When C migration by the interstitial mechanism in Hf (P63/mmc) (in the fastest direction, nearly isotropic, under 1 bar each of CH4 and H2, as if the solution stayed dilute and no compound formed) is calculated with r2SCAN + harmonic transition-state theory (remark: this method missed its lab check on diffusivities; beyond the dilute limit, so only a formal value), the log10 of the permeability in atoms/(m s) (100 °C) is 5.5, the log10 of the permeability in atoms/(m s) (400 °C) is 15.7 and the log10 of the permeability in atoms/(m s) (800 °C) is 20.6.
When interstitial Cl (Cl_i) diffusion in Ti2AlC (P63/mmc) (fast-diffusion direction, which lies in the (001) plane, HCl/H2 atmosphere at 1 bar per gas, dilute-limit model excluding compound formation) is calculated with r2SCAN + harmonic transition-state theory (remark: not checked against measurements; one saddle of the network is mostly a move of host atoms, with an assumed prefactor; a lower path may have been missed), the log10 of the permeability in atoms/(m s) (100 °C) is -20.8, the log10 of the permeability in atoms/(m s) (400 °C) is -3.7 and the log10 of the permeability in atoms/(m s) (800 °C) is 4.4.
When interstitial B (B_i) diffusion in Ti5Si3 (P63/mcm) (fastest direction: [001], at 1 bar B2H6 and 1 bar H2, dilute limit, compound formation neglected) is calculated with RPBE + harmonic transition-state theory on rescaled r2SCAN geometries and vibrations (remark: not checked against measurements; beyond the dilute limit, so only a formal value), the log10 of the permeability in atoms/(m s) (100 °C) is 4.9, the log10 of the permeability in atoms/(m s) (400 °C) is 15.0 and the log10 of the permeability in atoms/(m s) (800 °C) is 19.8.
We ran r2SCAN + harmonic transition-state theory on interstitial F (F_i) diffusion in Ta2C (P-3m1) (parallel to the (001) plane, where diffusion is fastest, p(F2) = 1 bar, dilute limit, compound formation neglected) (remark: not checked against measurements; one saddle of the network is mostly a move of host atoms, with an assumed prefactor; beyond the dilute limit, so only a formal value) and found that its log10 of the permeability in atoms/(m s) (100 °C) is 6.2, its log10 of the permeability in atoms/(m s) (400 °C) is 11.3 and its log10 of the permeability in atoms/(m s) (800 °C) is 13.7.
When interstitial Ar (Ar_i) diffusion in HfN (Fm-3m) (Ar replacing N at rest, the N atom kicked out, gas reference Ar at 1 bar, dilute, no compounds formed) is calculated with r2SCAN + harmonic transition-state theory (remark: not checked against measurements; the small cell strains the interstitial, raising its energy; the small cell strains the saddle, raising its energy; one saddle of the network is mostly a move of host atoms, with an assumed prefactor), the log10 of the permeability in atoms/(m s) (100 °C) is -200.7, the log10 of the permeability in atoms/(m s) (400 °C) is -104.3 and the log10 of the permeability in atoms/(m s) (800 °C) is -59.6.
We ran r2SCAN + harmonic transition-state theory on Cl migration by the interstitial mechanism in W (Pm-3n) (under 1 bar each of HCl and H2, as if the solution stayed dilute and no compound formed) (remark: not checked against measurements) and found that its log10 of the permeability in atoms/(m s) (100 °C) is -95.7, its log10 of the permeability in atoms/(m s) (400 °C) is -45.4 and its log10 of the permeability in atoms/(m s) (800 °C) is -21.9.
When interstitial B (B_i) diffusion in VC (Fm-3m) (B2H6/H2 atmosphere at 1 bar per gas, treated as a dilute solid solution with no compound precipitation) is calculated with r2SCAN + harmonic transition-state theory (remark: not checked against measurements; run without spin, though r2SCAN would give the crystal moments), the log10 of the permeability in atoms/(m s) (100 °C) is -25.9, the log10 of the permeability in atoms/(m s) (400 °C) is -2.0 and the log10 of the permeability in atoms/(m s) (800 °C) is 9.1.
We ran r2SCAN+rVV10 + harmonic transition-state theory on rescaled r2SCAN geometries and vibrations on interstitial Br (Br_i) diffusion in MoN (Pnma) (in its stable configuration Br displaces N and occupies its site, along [010], where diffusion is fastest, Br2 pressure of 1 bar, dilute limit assumed, compound formation neglected) (remark: not checked against measurements; the defect's cell may have distorted, which slightly raises its energy; the small cell strains the interstitial, raising its energy; the small cell strains the saddle, raising its energy; the barrier along one axis is at rougher settings; one hop wasn't confirmed by a DFT saddle, so a barrier may be higher; a lower path may have been missed) and found that its log10 of the permeability in atoms/(m s) (100 °C) is -156.3, its log10 of the permeability in atoms/(m s) (400 °C) is -79.3 and its log10 of the permeability in atoms/(m s) (800 °C) is -43.5.
When interstitial He (He_i) diffusion in TaN (P-62m) (fast axis [001], p(He) = 1 bar, dilute-limit approximation, compound formation neglected) is calculated with RPBE + harmonic transition-state theory on rescaled r2SCAN geometries and vibrations (remark: not checked against measurements), the log10 of the permeability in atoms/(m s) (100 °C) is -54.8, the log10 of the permeability in atoms/(m s) (400 °C) is -23.4 and the log10 of the permeability in atoms/(m s) (800 °C) is -8.8.
When interstitial P (P_i) diffusion in MoSi2 (I4/mmm) (P kicks out Si and occupies its site en route, parallel to [001], the direction of fastest transport, in 1 bar PH3 + 1 bar H2, dilute-solution approximation, ignoring compound precipitation) is calculated with PBEsol + harmonic transition-state theory on rescaled r2SCAN geometries and vibrations (remark: not checked against measurements), the log10 of the permeability in atoms/(m s) (100 °C) is -66.5, the log10 of the permeability in atoms/(m s) (400 °C) is -26.3 and the log10 of the permeability in atoms/(m s) (800 °C) is -7.5.
We ran RPBE + harmonic transition-state theory on rescaled r2SCAN geometries and vibrations on P migration by the interstitial mechanism in Mo3Si (Pm-3n) (under 1 bar of P2, as if the solution stayed dilute and no compound formed) (remark: not checked against measurements) and found that its log10 of the permeability in atoms/(m s) (100 °C) is -43.2, its log10 of the permeability in atoms/(m s) (400 °C) is -16.2 and its log10 of the permeability in atoms/(m s) (800 °C) is -3.6.
We ran r2SCAN+rVV10 + harmonic transition-state theory on rescaled r2SCAN geometries and vibrations on interstitial I (I_i) diffusion in IrO2 (P42/mnm) (fastest direction: [001], at 1 bar HI and 1 bar H2, dilute limit, compound formation neglected) (remark: not checked against measurements; the small cell strains the interstitial, raising its energy; in at least one functional the barrier is too small to resolve; reaching this path from the most stable site may cost more) and found that its log10 of the permeability in atoms/(m s) (100 °C) is -100.3, its log10 of the permeability in atoms/(m s) (400 °C) is -48.4 and its log10 of the permeability in atoms/(m s) (800 °C) is -24.2.
We ran RPBE + harmonic transition-state theory on rescaled r2SCAN geometries and vibrations on interstitial Ar (Ar_i) diffusion in Ta2N (P-31m) ((001) plane, fastest direction, P_Ar = 1 bar, dilute-solution assumption, ignoring compound formation) (remark: not checked against measurements; the lowest interstitial has a host atom off its site, which may take a high barrier to reach; in the undisturbed crystal it would dissolve less, bind to vacancies more strongly and perhaps move faster; the small cell strains the saddle, raising its energy) and found that its log10 of the permeability in atoms/(m s) (100 °C) is -160.7, its log10 of the permeability in atoms/(m s) (400 °C) is -82.6 and its log10 of the permeability in atoms/(m s) (800 °C) is -46.3.
We ran r2SCAN + harmonic transition-state theory on interstitial Br (Br_i) diffusion in Ta (Im-3m) (P_Br2 = 1 bar, hypothetical dilute solution with compound formation suppressed) (remark: not checked against measurements) and found that its log10 of the permeability in atoms/(m s) (100 °C) is -43.3, its log10 of the permeability in atoms/(m s) (400 °C) is -16.4 and its log10 of the permeability in atoms/(m s) (800 °C) is -3.8.
When F migration by the interstitial mechanism in TiB2 (P6/mmm) (in the fastest direction, within the (001) plane, under 1 bar each of HF and H2, as if the solution stayed dilute and no compound formed) is calculated with PBEsol + harmonic transition-state theory on rescaled r2SCAN geometries and vibrations (remark: not checked against measurements), the log10 of the permeability in atoms/(m s) (100 °C) is -88.1, the log10 of the permeability in atoms/(m s) (400 °C) is -41.0 and the log10 of the permeability in atoms/(m s) (800 °C) is -19.0.
We ran PBEsol + harmonic transition-state theory on rescaled r2SCAN geometries and vibrations on interstitial Cl (Cl_i) diffusion in Ta2AlC (P63/mmc) (fast-diffusion direction, which lies in the (001) plane, HCl/H2 atmosphere at 1 bar per gas, dilute-limit model excluding compound formation) (remark: not checked against measurements) and found that its log10 of the permeability in atoms/(m s) (100 °C) is -50.9, its log10 of the permeability in atoms/(m s) (400 °C) is -20.5 and its log10 of the permeability in atoms/(m s) (800 °C) is -6.4.
When interstitial P (P_i) diffusion in WC (P-6m2) (ground state P_C with the C atom pushed out, fast direction lying in (001), p(P2) = 1 bar, infinite dilution, compound formation suppressed) is calculated with r2SCAN+rVV10 + harmonic transition-state theory on rescaled r2SCAN geometries and vibrations (remark: not checked against measurements; the small cell strains the interstitial, raising its energy; the small cell strains the saddle, raising its energy; the barrier within one plane is at rougher settings; one saddle of the network is mostly a move of host atoms, with an assumed prefactor; one hop wasn't confirmed by a DFT saddle, so a barrier may be higher), the log10 of the permeability in atoms/(m s) (100 °C) is -80.0, the log10 of the permeability in atoms/(m s) (400 °C) is -36.7 and the log10 of the permeability in atoms/(m s) (800 °C) is -16.6.
We ran PBEsol + harmonic transition-state theory on rescaled r2SCAN geometries and vibrations on interstitial He (He_i) diffusion in Ru2Al3 (I4/mmm) ((001) plane, fastest direction, P_He = 1 bar, dilute-solution assumption, ignoring compound formation) (remark: not checked against measurements; reaching this path from the most stable site may cost more) and found that its log10 of the permeability in atoms/(m s) (100 °C) is -44.8, its log10 of the permeability in atoms/(m s) (400 °C) is -17.7 and its log10 of the permeability in atoms/(m s) (800 °C) is -5.1.
When interstitial Cl (Cl_i) diffusion in Ti2CN (I41/amd) (in its stable configuration Cl displaces C and occupies its site, along [001], where diffusion is fastest, Cl2 pressure of 1 bar, dilute limit assumed, compound formation neglected) is calculated with PBEsol + harmonic transition-state theory on rescaled r2SCAN geometries and vibrations (remark: not checked against measurements; the lowest interstitial has a host atom off its site, which may take a high barrier to reach; in the undisturbed crystal it would dissolve less, bind to vacancies much more strongly and perhaps move faster; the small cell strains the interstitial, raising its energy; the small cell strains the saddle, raising its energy; a lower path may have been missed; reaching this path from the most stable site may cost more), the log10 of the permeability in atoms/(m s) (100 °C) is -126.8, the log10 of the permeability in atoms/(m s) (400 °C) is -62.6 and the log10 of the permeability in atoms/(m s) (800 °C) is -32.8.
We ran PBEsol + harmonic transition-state theory on rescaled r2SCAN geometries and vibrations on He migration by the interstitial mechanism in VSi2 (P6222) (in the fastest direction, along [001], under 1 bar of He, as if the solution stayed dilute and no compound formed) (remark: not checked against measurements; rough, as the barrier is comparable to kT; reaching this path from the most stable site may cost more) and found that its log10 of the permeability in atoms/(m s) (100 °C) is -52.8, its log10 of the permeability in atoms/(m s) (400 °C) is -22.1 and its log10 of the permeability in atoms/(m s) (800 °C) is -7.8.
When Cl migration by the interstitial mechanism in Nb2N (P-31m) (at rest Cl takes a site of N and pushes that atom out, in the fastest direction, within the (001) plane, under 1 bar of Cl2, as if the solution stayed dilute and no compound formed) is calculated with RPBE + harmonic transition-state theory on rescaled r2SCAN geometries and vibrations (remark: not checked against measurements; the lowest interstitial has a host atom off its site, which may take a high barrier to reach; in the undisturbed crystal it would dissolve less, bind to vacancies more strongly and perhaps move faster; the small cell strains the saddle, raising its energy; reaching this path from the most stable site may cost more), the log10 of the permeability in atoms/(m s) (100 °C) is -53.5, the log10 of the permeability in atoms/(m s) (400 °C) is -22.2 and the log10 of the permeability in atoms/(m s) (800 °C) is -7.7.
We ran r2SCAN + harmonic transition-state theory on C migration by the interstitial mechanism in RhSi (Pnma) (in the fastest direction, along [100], under 1 bar each of CH4 and H2, as if the solution stayed dilute and no compound formed) (remark: not checked against measurements) and found that its log10 of the permeability in atoms/(m s) (100 °C) is -45.0, its log10 of the permeability in atoms/(m s) (400 °C) is -12.5 and its log10 of the permeability in atoms/(m s) (800 °C) is 2.7.
When interstitial S (S_i) diffusion in Pt (Fm-3m) (P_S2 = 1 bar, hypothetical dilute solution with compound formation suppressed) is calculated with r2SCAN + harmonic transition-state theory (remark: not checked against measurements; run without spin, though r2SCAN would give the crystal moments; the small cell strains the interstitial, raising its energy; the small cell strains the saddle, raising its energy), the log10 of the permeability in atoms/(m s) (100 °C) is -20.9, the log10 of the permeability in atoms/(m s) (400 °C) is -3.8 and the log10 of the permeability in atoms/(m s) (800 °C) is 4.1.
We ran RPBE + harmonic transition-state theory on rescaled r2SCAN geometries and vibrations on interstitial Br (Br_i) diffusion in Cu (Fm-3m) (kick-out path with Br replacing Cu, in 1 bar HBr + 1 bar H2, treated as a dilute solid solution with no compound precipitation) (remark: not checked against measurements; the small cell strains the interstitial, raising its energy; the small cell strains the saddle, raising its energy; one saddle of the network is mostly a move of host atoms, with an assumed prefactor; one hop wasn't confirmed by a DFT saddle, so a barrier may be higher) and found that its log10 of the permeability in atoms/(m s) (100 °C) is -61.1, its log10 of the permeability in atoms/(m s) (400 °C) is -26.0 and its log10 of the permeability in atoms/(m s) (800 °C) is -9.7.
We ran RPBE + harmonic transition-state theory on rescaled r2SCAN geometries and vibrations on interstitial B (B_i) diffusion in PtAl2 (Fm-3m) (lowest-energy state has B occupying a Pt site with that Pt displaced, partial pressures of B2H6 and H2 both 1 bar, assuming dilute solution and no compound) (remark: not checked against measurements; the lowest interstitial has a host atom off its site, which may take a high barrier to reach; in the undisturbed crystal it would dissolve less, bind to vacancies much more strongly and perhaps move faster; reaching this path from the most stable site may cost more; beyond the dilute limit, so only a formal value) and found that its log10 of the permeability in atoms/(m s) (800 °C) is 16.0.
We ran r2SCAN + harmonic transition-state theory on interstitial P (P_i) diffusion in CoSi (P213) (lowest-energy state has P occupying a Si site with that Si displaced, partial pressures of PH3 and H2 both 1 bar, assuming dilute solution and no compound) (remark: not checked against measurements; one hop wasn't confirmed by a DFT saddle, so a barrier may be higher; reaching this path from the most stable site may cost more) and found that its log10 of the permeability in atoms/(m s) (100 °C) is -67.7, its log10 of the permeability in atoms/(m s) (400 °C) is -27.4 and its log10 of the permeability in atoms/(m s) (800 °C) is -8.6.
When interstitial B (B_i) diffusion in Ni (Fm-3m) (FM, p(B2H6) = p(H2) = 1 bar, dilute limit assumed, compound formation neglected) is calculated with RPBE + harmonic transition-state theory (remark: this method missed its lab check on diffusivities; beyond the dilute limit, so only a formal value), the log10 of the permeability in atoms/(m s) (100 °C) is 8.5, the log10 of the permeability in atoms/(m s) (400 °C) is 17.4 and the log10 of the permeability in atoms/(m s) (800 °C) is 21.6.
When interstitial Ar (Ar_i) diffusion in TiAlN2 (I41/amd) (resting configuration: Ar substituting for N, displaced N atom pushed off its site, maximum-diffusivity direction within the (001) plane, P_Ar = 1 bar, dilute solution assumed, no compound formed) is calculated with r2SCAN + harmonic transition-state theory (remark: not checked against measurements; the small cell strains the interstitial, raising its energy; the small cell strains the saddle, raising its energy), the log10 of the permeability in atoms/(m s) (100 °C) is -210.2, the log10 of the permeability in atoms/(m s) (400 °C) is -109.9 and the log10 of the permeability in atoms/(m s) (800 °C) is -63.3.
When interstitial S (S_i) diffusion in TiAl3 (I4/mmm) (parallel to the (001) plane, where diffusion is fastest, p(S2) = 1 bar, dilute limit, compound formation neglected) is calculated with PBEsol + harmonic transition-state theory on rescaled r2SCAN geometries and vibrations (remark: not checked against measurements; one saddle of the network is mostly a move of host atoms, with an assumed prefactor), the log10 of the permeability in atoms/(m s) (100 °C) is -4.8, the log10 of the permeability in atoms/(m s) (400 °C) is 4.9 and the log10 of the permeability in atoms/(m s) (800 °C) is 9.4.
When Ar migration by the interstitial mechanism in Ru (P63/mmc) (in the fastest direction, within the (001) plane, under 1 bar of Ar, as if the solution stayed dilute and no compound formed) is calculated with r2SCAN + harmonic transition-state theory (remark: not checked against measurements; the small cell strains the interstitial, raising its energy; the small cell strains the saddle, raising its energy), the log10 of the permeability in atoms/(m s) (100 °C) is -187.8, the log10 of the permeability in atoms/(m s) (400 °C) is -97.3 and the log10 of the permeability in atoms/(m s) (800 °C) is -55.4.
When interstitial C (C_i) diffusion in Zr (P63/mmc) (fast-diffusion direction, which lies in the (001) plane, CH4/H2 atmosphere at 1 bar per gas, dilute-limit model excluding compound formation) is calculated with r2SCAN+rVV10 + harmonic transition-state theory on rescaled r2SCAN geometries and vibrations (remark: the same calculation in r2SCAN missed its lab check on diffusivities; beyond the dilute limit, so only a formal value), the log10 of the permeability in atoms/(m s) (100 °C) is 13.1, the log10 of the permeability in atoms/(m s) (400 °C) is 19.8 and the log10 of the permeability in atoms/(m s) (800 °C) is 23.1.
We ran r2SCAN + harmonic transition-state theory on interstitial F (F_i) diffusion in HfC (Fm-3m) (ground state F on a C site with the C atom pushed out, 1 bar F2, dilute limit, no compound formation) (remark: not checked against measurements; reaching this path from the most stable site may cost more) and found that its log10 of the permeability in atoms/(m s) (100 °C) is -21.4, its log10 of the permeability in atoms/(m s) (400 °C) is -3.7 and its log10 of the permeability in atoms/(m s) (800 °C) is 4.5.